First-principles data

- Ru (space group P6_3/mmc, No. 194), ordered As-for-Ru substitution (1 per 16 Ru sites), neutral Ru15As supercell, space group P-6m2: PBEsol lattice constant a_avg expressed for the parent unit cell 2.697 Å, c_avg (host-cell basis) 4.254 Å
- GaN (space group P6_3mc, No. 186), ordered Mg-for-Ga substitution (1 per 8 Ga sites), wurtzite, charge-neutral Ga7MgN8 supercell, space group P3m1: RPBE lattice constant a_avg expressed for the parent unit cell 3.262 Å, c_avg (host-cell basis) 5.314 Å
- AlN (space group P6_3mc, No. 186), ordered C-for-Al substitution (1 per 8 Al sites), Al7CN8 ordered on the wurtzite lattice, uncharged cell, space group Cm (No. 8): r2SCAN lattice constant a_avg expressed for the parent unit cell 3.106 Å, ⟨b⟩ of the host's cell 3.047 Å, c_avg (host-cell basis) 4.875 Å, average angle β of the host's unit cell 87.85 degrees, mean lattice angle γ of the host cell 119.38 degrees, μ(C) 0.50 Bohr magnetons
- Mo (space group Im-3m, No. 229), ordered S-for-Mo substitution (1 per 16 Mo sites), neutral Mo15S supercell, space group P4mm: RPBE lattice constant a_avg expressed for the parent unit cell 3.174 Å, ⟨b⟩ of the host's cell 3.170 Å, c_avg (host-cell basis) 3.170 Å
- Cu (space group Fm-3m, No. 225), ordered Ag-for-Cu substitution (1 per 16 Cu sites), neutral Cu15Ag cell, space group Im-3m: PBEsol lattice constant a_avg expressed for the parent unit cell 3.601 Å
- InP (space group F-43m), ordered alloy with Al on 1 of 8 In sites, neutral In7AlP8 cell of symmetry F-43m: PBEsol lattice constant a_avg expressed for the parent unit cell 5.826 Å
- GaAs (space group F-43m, No. 216), ordered Se-for-As substitution (1 per 8 As sites), neutral Ga8As7Se supercell, space group F-43m: r2SCAN lattice constant a_avg expressed for the parent unit cell 5.715 Å